Simulation summary

| Formula | System | Method | Remark | Result |
|---|---|---|---|---|
| Ir(111) surface with a 1/4 ML (2×2) oxygen overlayer in fcc hollow sites | surface O atom (bonded to 3 Ir, and to Zr of the adsorbate; 0.2 Å above the adsorbate-free surface's top heavy atom) beside intact adsorbed ZrCp(NMe2)3, surface concentration Γ = 0.98 nm⁻² | r²SCAN on r²SCAN+rVV10 geometries | - | Bader effective charge of oxygen in the ground state -1.00 e; Bader charge on O in the core-hole state, including the charge of the hole -0.74 e |
| gas-phase reaction Al(CH3O)Cl2 → Al(HCHO)Cl2 + H | - | PBE0-D3(BJ) | not checked against measurements | molar enthalpy of reaction at 298 K 384.9 kJ mol⁻¹; entropy change on reaction at a temperature of 298 K and a pressure of 1 bar 132 J/(mol K) |
| interstitial F in amorphous Ga-Zn oxide (Ga:Zn = 1:5) | at a site where it rests at charge -1 as a fluoride ion, with F bonded to Zn at 2.00 Å, Zn at 2.14 Å, Zn at 2.37 Å, Fermi level at the conduction band minimum, against ½F2 | HISS | a learned potential made the glass; not checked against measurements; one site in one model | E^f (q = -1) -3.84 eV |
| isolated neutral K–Xe atom pair | lowest potential curve found, separated-atom asymptote set to zero | scalar-relativistic CCSD(T) | not checked against measurements | interaction potential at an internuclear distance of 0.9 Å 281.0 eV; interaction potential at an internuclear distance of 1 Å 197.4 eV; interaction potential at an internuclear distance of 1.1 Å 139.7 eV; interaction potential at an internuclear distance of 1.2 Å 99.16 eV; interaction potential at an internuclear distance of 1.3 Å 71.21 eV; interaction potential at an internuclear distance of 1.4 Å 52.52 eV |
| entrance-channel complex of the gas-phase TaI5 + BH3 → TaHI4 + BH2I exchange reaction | singlet spin state | ωB97M-V//ωB97X-D3(BJ) | not checked against measurements | enthalpy relative to the separated reactants at 298 K -26.7 kJ mol⁻¹ |
| amorphous Si3N4 with 4.3 NH2 and 4.3 NH per nm² | C atom (in CO2; bonded to 2 O, and to N of the surface) of reacted CO2 (turned into CH2NO2 (with NH2 from the slab, on Si)), coverage 0.86 per nm² | r²SCAN ΔSCF on r²SCAN+rVV10 geometries | not checked against measurements; one small patch, and a learned potential made the glass; the surface is metastable, as it has a lower form; other products may be lower | C 1s BE shift, initial-state part (reference: C bonded to 2 O in gas-phase CO2) -0.92 eV |
| amorphous InGaZnO4 | O atom (bonded to 1 In, 1 Ga and 1 Zn; 3.35 Å from the defect) at an O vacancy (charge 0; the missing O was bonded to 2 In and 2 Zn; nearest metals In at 1.4 Å, Zn at 1.8 Å, In at 2.4 Å, Zn at 2.8 Å and In at 3.8 Å) | LAK on r²SCAN geometries | such values missed their lab check; a learned potential made the glass | ¹⁷O quadrupole coupling constant (C_Q) 4.02 MHz |
| subsurface C interstitial at the Si-terminated CoSi2(111) surface | 2.0 C nm⁻², minimum-energy site for 2.58 Å ≤ depth ≤ 5.16 Å | RPBE on rescaled rev-vdW-DF2 geometries | the same calculation in rev-vdW-DF2 missed its lab check on pure metals; the thin clean slab is slightly more stable with its upper planes slid; a whole plane shifted sideways, so it may depend on the slab's size; metastable, as a structure with a displaced host atom lies lower | absorption energy (C referenced to gas-phase CH4 − 2 H2, negative = exothermic) 4.10 eV; ΔE relative to on-surface C 0.59 eV |
| baddeleyite-type hafnium(IV) oxide | selenium incorporated on the oxygen sublattice, 3-coordinate O site, mean O–Hf bond length 2.08 Å, spin-only moments 1 μB (charge +3) and 0 μB (charge +2) | HISS | it has rearranged away from the named sites; one charge is never the lowest (negative U); such values missed their lab check | vertical luminescence energy for conduction-band electron capture, initial defect charge +3 3.67 eV; vertical photoionization energy for electron emission from charge state +2 6.15 eV |
| amorphous indium gallium zinc oxide with an atomic ratio of In:Ga:Zn = 1:2:1 | O atom (neighbours Ga at 1.87 Å (which has 5 O), Ga at 1.88 Å (5 O), Zn at 2.01 Å (5 O)), pristine, quenched model 1, 1 eV broadening, energies calibrated against the measured ZnO peak | r²SCAN with a full core hole | not checked against measurements; a learned potential made the glass | O K-edge absorption intensity at the top of peak 1 of 5 (as a cross section) 0.79 Mb; σ_peak (O K-edge, 2nd of 5 peaks) 0.75 Mb; absolute height of the 3rd of 5 oxygen K-edge absorption peaks 1.09 Mb; O K-edge absorption cross section at the 4th of 5 peaks 0.59 Mb; O K-edge absorption cross section at the 5th of 5 peaks 0.43 Mb |
| sphalerite zinc monoselenide | arsenic incorporated on the selenium sublattice | DD-RSH-CAM | - | nearest-neighbour As–Zn distance, charge state +1 2.45 Å; off-centre displacement of the As atom at charge +1 0.59 Å; nearest-neighbour As–Zn distance, charge state 0 2.41 Å; off-centre displacement of the As atom at charge 0 0.07 Å; nearest-neighbour As–Zn distance, charge state -1 2.37 Å; off-centre displacement of the As atom at charge -1 0.01 Å |
| rhombohedral perovskite lanthanum aluminium oxide | copper at an interstitial site, in the most stable geometry along its diffusion pathway | GGA-PBEsol | rough, as the host's stress is far from linear; depends on the cell's size; not checked against measurements | defect relaxation volume in charge state +2 at E_F = E_VBM 15.7 Å3; trace of the relaxation volume tensor for q = +2, E_F at the CBM 13.4 Å3 |
| wurtzite GaN with Ca on 8.33% of the cation sites and Zr on 8.33% of the cation sites | stress-free, one quasi-random Ga40Ca4Zr4N48 cell, single domain | HSE | the same calculation in r2SCAN+rVV10 missed its lab check | piezoelectric strain coefficient d33 5.4 pm/V; piezoelectric strain coefficient d31 -2.4 pm/V; piezoelectric strain coefficient d15 -3.7 pm/V; effective d33,f of a film clamped by its substrate, along c 3.72 pm/V |
| the gas-phase dissociative electron attachment e⁻ + PHEt → PEt⁻ + H | - | B2GP-PLYP-D3(BJ)//ωB97X-D3(BJ) | not checked against measurements | 0 K thermochemical limit for the reaction 2.47 eV |
| Mo (bcc) sigma-5 (310)[001] symmetric tilt boundary containing C | 1 solute atom per 0.78 nm² | GGA-PBEsol | the same calculation in r2SCAN missed its lab check | E_seg,min (from a bulk Mo interstitial site, negative if bound) -2.36 eV |
| amorphous In-Ga-Zn oxide (In:Ga:Zn = 2:1:1) | Zn atom (bonded to 4 O at 1.97 to 2.11 Å), defect-free, quenched sample 3 | r²SCAN | such values missed their lab check; a learned potential made the glass | electric quadrupole interaction constant C_Q(⁶⁷Zn) 13.2 MHz; η_Q 0.66 |